## ZrCuGa in F-43m, Sc substituting for Zr, 1 in 8
DFT (r2SCAN) results
density of states within about 0.4 eV of the Fermi level: 0.495 states/eV per atom

## tantalum niobium vanadium nitride (Ta2NbV3N6) in P-6, neutral Ta vacancy (site 2 of 2), 36-atom supercell
DFT (r2SCAN) results
density of states within about 0.4 eV of the Fermi level: 0.265 states/eV per atom